CCSD(T)//PBE0-D3(BJ) predicts that the gas-phase reaction BCl2(NEt2) → BCl2 + NEt2 (remark: not checked against measurements) has an enthalpy of bond dissociation at 298 K of 524.1 kJ/mol.
r2SCAN meta-GGA predicts that an O atom (bonded to 4 Zn at 1.90 to 2.03 Å) in low-density amorphous InGaZnO$_{4}$ (4.75 g/cm³) (pristine, quenched model 6) (remark: such values missed their lab check; a learned potential made the glass) has a ¹⁷O QCC (C_Q) of 1.84 MHz and an EFG tensor asymmetry of 0.10.